{"formula": "TaAg4", "sg": "I4/m", "xc": "r2SCAN-L", "volume [Å^3/atom]": 17.5}
{"formula": "KCuH2", "sg": "I-42d", "xc": "AM05", "volume [Å^3/atom]": 13.4}
{"formula": "ZrGeO4", "sg": "C2/c", "case": "indium on the germanium site (InGe), 1 in 4", "xc": "DFT-LDA", "remark": "doubtful: it includes the strain energy of another functional's geometry", "substitution energy [eV]": 2.66}
{"formula": "Ca2SnO4", "sg": "Pbam", "case": "strontium on the calcium site (SrCa), 1 in 8", "xc": "r2SCAN meta-GGA", "substitution energy [eV]": 0.59}
{"formula": "KAsF6", "sg": "C2/m", "case": "(010) surface, 15.4 Å film", "xc": "HSE06 hybrid DFT", "VBM depth below vacuum [eV]": 11.32}
{"formula": "La3Pt3Ge", "sg": "P-1", "case": "neutral vacancy on the germanium sublattice (VGe), 28-atom cell, from the pure elements", "xc": "HSE06 hybrid DFT", "remark": "doubtful: it includes the strain energy of another functional's geometry", "formation energy [eV]": 1.53}
{"formula": "ordered In0.5Ga1.5NSb", "sg": "Cm", "case": "(010) surface, 3.8 Å film", "xc": "GGA-PBEsol", "VBM depth below vacuum [eV]": 5.12}
{"formula": "CdSn4Se5", "sg": "I4/mmm", "case": "(100) surface, 8.4 Å film", "xc": "HSE06 hybrid DFT", "remark": "doubtful: this k-mesh is coarse for a metal", "EA [eV]": 3.74}
{"formula": "Pd4AuSn", "sg": "C2/m", "case": "(110) surface, 7.1 Å film", "xc": "r2SCAN+D3(BJ)+SOC", "surface formation energy [J/m^2]": 1.94}
{"formula": "La2YNi", "sg": "Pnma", "case": "(001) surface, 9.4 Å film", "xc": "r2SCAN meta-GGA", "calculated bandgap energy [eV]": 0.00}
{"formula": "SnGeBi4Te8", "sg": "P2/m", "xc": "r2SCAN+rVV10", "average spacing between adjacent layers [angstrom]": 14.06}
{"formula": "Ti2Au2C", "sg": "R-3m", "case": "(10-11) surface, 7.9 Å film", "xc": "HISS", "remark": "doubtful: it includes the strain energy of another functional's geometry", "surface formation energy [J/m^2]": 1.73}
{"formula": "LuFeNO", "sg": "P4/mmm", "case": "(110) surface, 4.6 Å film", "xc": "TM", "total magnetic moment per atom [μB/atom]": 0.99}
{"formula": "V2GaC MAX phase", "xc": "DFT-LDA", "DOS within ~0.4 eV of E_F [states/eV per atom]": 0.581}
{"formula": "U3Pt3Sn4", "sg": "I-43d", "xc": "GGA-PBEsol", "remark": "not the ground state", "DOS within ~0.4 eV of E_F [states/eV per atom]": 2.072, "spin polarization around the Fermi energy [%]": 45.24, "maximum atom-resolved spin moment [μB]": 0.907}
{"formula": "TiCoGa2", "sg": "Cmcm", "xc": "DFT-LDA", "DOS within ~0.2 eV of E_F [states/eV per atom]": 0.562}